First-principles data

With r2SCAN+rVV10, we obtain for a Se atom occupying a S lattice site (SeS) (site 4 of 8) in triclinic S8 Sn1 Ta2 W1 in P1, #1 (substituted fraction x = 1/16) a density of states within about 0.4 eV of the Fermi energy of 0.328 states/eV per atom.

Calculations on a neutral vacant Si site (VSi) (site 6 of 6) in trigonal Ge1 Si3 Sn2 in P3m1, #156 (periodic cell with 36 atoms) with DFT (PBEsol) (remark: doubtful: a label or description may not fit the structure that was computed) yield a density of states within about 0.4 eV of the Fermi energy of 0.238 states/eV per atom.

Calculations on a Cu atom occupying a Pd lattice site (CuPd) in cubic In1 Pd4 Sr1 in F-43m, #216 (substituted fraction x = 1/16) with r2SCAN meta-GGA yield a density of states within about 0.4 eV of the Fermi energy of 0.389 states/eV per atom.

Calculations on a Na atom occupying an Al lattice site (NaAl) (site 2 of 3) in orthorhombic Al6 Fe1 in Cmcm, #63 (substituted fraction x = 1/24) with vdW-DF-C09 yield a density of states within about 0.4 eV of the Fermi energy of 0.305 states/eV per atom.

With optB88-vdW, we obtain for a Si atom occupying an As lattice site (SiAs) in trigonal As1 Ba1 Sb1 in P3m1, #156 (substituted fraction x = 1/9) a density of states within about 0.4 eV of the Fermi energy of 0.364 states/eV per atom.

Calculations on a neutral vacant Nb site (VNb) (site 1 of 2) in monoclinic C7 Nb2 Ta4 Ti1 in Cm, #8 (periodic cell with 42 atoms) with HISS yield a density of states within about 0.4 eV of the Fermi energy of 0.212 states/eV per atom.

With SG4, we obtain for orthorhombic ordered YNi4Si0.5Ge0.5 in Immm, #71 a density of states within about 0.4 eV of the Fermi energy of 0.655 states/eV per atom and a mixing enthalpy with respect to Cmmm YNi4Si and Cmmm YNi4Ge of 0.015 meV/atom.

Calculations on a neutral Co-on-Si antisite in CoNi3Si8 in Fmmm (24-atom cell) with r2SCAN meta-GGA yield a density of states within about 0.4 eV of the Fermi energy of 0.257 states/eV per atom, a near-E_F spin polarization of -14.35 %, a total spin magnetic moment of the cell of 2.227 μ_B and a largest local spin magnetic moment μ_spin of 1.763 μ_B.

Calculations on a Fe atom occupying a Co lattice site (FeCo) in C15 HfCo2 (substituted fraction x = 1/16) with DFT (PBEsol) yield a density of states within about 0.4 eV of the Fermi energy of 1.278 states/eV per atom, a near-E_F spin polarization of -8.75 %, a total spin magnetic moment of the cell of 3.512 μ_B and a largest local spin magnetic moment μ_spin of 1.363 μ_B.

With WC, we obtain for a Re atom occupying a Nb lattice site (ReNb) (7-fold site) in tetragonal Nb5 Se4 in I4/m, #87 (substituted fraction x = 1/15) a density of states within about 0.4 eV of the Fermi energy of 0.586 states/eV per atom.

With DFT-LDA, we obtain for a neutral C interstitial in TaIr7 in Fm-3m (32-atom cell) a density of states within about 0.4 eV of the Fermi energy of 0.719 states/eV per atom.

Calculations on a neutral vacant Hf site (VHf) (13-fold site) in tetragonal ordered Hf1.5Zr0.5Rh in P4/mmm, #123 (periodic cell with 24 atoms) with DFT (PBEsol) yield a density of states within about 0.4 eV of the Fermi energy of 0.854 states/eV per atom.

With HSE06 hybrid DFT, we obtain for a neutral Si vacancy in Ta4CoSi in P4/mcc (24-atom cell) a density of states within about 0.4 eV of the Fermi energy of 0.569 states/eV per atom.

With vdW-DF-cx, we obtain for monoclinic Br2 O1 Y2 in C2/m, #12 a density of states within about 0.4 eV of the Fermi energy of 0.516 states/eV per atom.

With DFT (PBEsol), we obtain for a Hf atom occupying a Mo lattice site (HfMo) in cubic perovskite BaMoO3 (substituted fraction x = 1/8) a density of states within about 0.4 eV of the Fermi energy of 0.363 states/eV per atom.

Calculations on Sc4Ir7Ge6 in Im-3m with r2SCAN meta-GGA yield a density of states within about 0.4 eV of the Fermi energy of 0.373 states/eV per atom.

With DFT (PBEsol), we obtain for a neutral Pd vacancy (next to 4 Nb and 8 Pd) in NbPd6Cu in P4/mmm (32-atom cell) a density of states within about 0.4 eV of the Fermi energy of 0.723 states/eV per atom.

Calculations on a neutral vacant Ag site (VAg) in tetragonal Ag2 Al1 Zn5 in I4/mmm, #139 (periodic cell with 32 atoms) with HSE12s yield a density of states within about 0.4 eV of the Fermi energy of 0.253 states/eV per atom.

With r2SCAN+D3(BJ), we obtain for tetragonal Ca1 Zn11 in I4_1/amd, #141 a density of states within about 0.4 eV of the Fermi energy of 0.182 states/eV per atom.

Calculations on orthorhombic C1 Si1 Zr3 in Cmcm, #63 with HSE06 hybrid DFT yield a density of states within about 0.4 eV of the Fermi energy of 0.450 states/eV per atom, a Voigt–Reuss–Hill shear modulus of 104.6 GPa, a VRH-averaged elastic modulus E of 258.4 GPa and a ν (Hill average) of 0.234.

With MVS, we obtain for hexagonal Pd2Ge in P-62m, #189 a density of states within about 0.4 eV of the Fermi energy of 0.244 states/eV per atom.

With AM05, we obtain for Sb substituting for Si (site 1 of 2) in CaLaAgSi3 in Fmmm (1 in 12) a density of states within about 0.4 eV of the Fermi energy of 0.381 states/eV per atom.

Calculations on cubic ordered Ni3Si0.5Ge0.5 in Fm-3m, #225 with LDA (VWN) yield a density of states within about 0.4 eV of the Fermi energy of 0.658 states/eV per atom.

Calculations on a Si atom occupying a C lattice site (SiC) in rhombohedral C1 Ga1 Mo2 in R3m, #160 (substituted fraction x = 1/7) with DFT-LDA yield a density of states within about 0.4 eV of the Fermi energy of 0.561 states/eV per atom.